Computed values

crystal, space group, functional, distance to the convex hull [meV per atom], cohesive energy per atom [eV atom⁻¹], ρ_calc [g/cc], ΔHf (incl. SOC) [eV atom⁻¹]
Ba5Pu2O12, P-1, DFT (r2SCAN), 61, 5.50, 6.24, -2.898